First-principles data

With DFT-r2SCAN, we obtain for the (100) face of Fe<sub>5</sub>Si<sub>3</sub> in Im-3m (terminated by half a plane of Fe, with FeSi<sub>3</sub> beneath) a tensile surface stress averaged over directions of 3.4 N/m. Calculations on the (110) face of SrMg<sub>2</sub>MnN<sub>4</sub> in Pmn2<sub>1</sub> (Sr-terminated, with N beneath) with DFT-r2SCAN yield a tensile surface stress averaged over directions of 1.2 N/m. Calculations on the (011) face of TiW in P2<sub>1</sub>/m (Ti-terminated, with W beneath) with DFT-r2SCAN yield a tensile surface stress averaged over directions of 2.6 N/m. Calculations on the (101) surface of LaPdSn in Pnma (ending in La over LaPdSn) with DFT-r2SCAN yield a tensile surface stress averaged over directions of 0.6 N/m. With r2SCAN+rVV10, we obtain for the (10-2) face of C<sub>6</sub>H<sub>6</sub>O<sub>4</sub> in P2<sub>1</sub>/m (terminated by half a plane of H, with H (out of CH), C (out of C<sub>2</sub>O), O (out of H<sub>2</sub>O), O (out of C<sub>2</sub>H<sub>2</sub>O), C<sub>2</sub>H<sub>2</sub> (out of C<sub>2</sub>H<sub>2</sub>O), 2 H (out of H<sub>2</sub>O), CO (out of C<sub>2</sub>O), C (out of CH), CO, half a plane of H and CO beneath) a tensile surface stress averaged over directions of 0.0 N/m. With r2SCAN+rVV10, we obtain for the (100) face of BaGaAlTe<sub>4</sub> in P4/nbm (terminated by 2 Te, with BaGaAl beneath) a tensile surface stress averaged over directions of 0.5 N/m. Calculations on the (111) surface of La2NiScO6 in P21/c (ending in 4 O over O) with r2SCAN+U yield a tensile surface stress averaged over directions of 1.0 N/m. With DFT-r2SCAN, we obtain for the (110) surface of Co2NbSn in Fm-3m (ending in Co2NbSn over Co2NbSn) a tensile surface stress averaged over directions of 4.0 N/m. With DFT-r2SCAN, we obtain for the (100) face of Gd<sub>2</sub>Cu<sub>2</sub>In in P4/mbm (Gd-terminated, with Cu beneath) a tensile surface stress averaged over directions of 1.1 N/m. Calculations on the (111) face of Ti<sub>6</sub>ZnBi in Pm-3 (terminated by half a plane of Zn, with 3 Ti beneath) with DFT-r2SCAN yield a tensile surface stress averaged over directions of 0.3 N/m. Calculations on the (10-11) face of Ca<sub>2</sub>NiAl<sub>3</sub> in P6<sub>3</sub>/mmc (terminated by half a plane of Ni, with Al beneath) with DFT-r2SCAN yield a tensile surface stress averaged over directions of 1.2 N/m. With r2SCAN+rVV10, we obtain for the (110) surface of In2SnTe in I-42d (ending in In over SnTe) a tensile surface stress averaged over directions of 0.4 N/m.